In the lab, Cu2Mg (Fd-3m) shows a bulk modulus of 87.99 GPa (298 K, adiabatic). With rev-vdW-DF2, we obtain for C15 Cu₂Mg a bulk elastic modulus of 94 GPa.

With r2SCAN meta-GGA, we obtain for Co₇V in No. 187 a bulk elastic modulus of 207 GPa.

Calculations on Li2NbO3 in P-1 with r2SCAN meta-GGA yield a bulk elastic modulus of 129 GPa.

With r2SCAN meta-GGA, we obtain for Ti2Ni3Zn in P-3m1 a bulk elastic modulus of 172 GPa.

With r2SCAN meta-GGA, we obtain for Co₃W₂Si in No. 194 a bulk elastic modulus of 312 GPa.